Computed values

Cu<sub>2</sub>RhMg in P4/mmm, #123, neutral interstitial H, 32-atom host supercell, chemical potentials taken from the elemental phases
functional: r2SCAN+D3(BJ)
E<sub>form</sub>: -0.38 eV

Y3PdIn2Al3 in P31m, neutral Pd-on-Y antisite, 27-atom cell, from the pure elements
functional: PET-OMat-S (machine-learned potential)
E<sub>form</sub>: 1.57 eV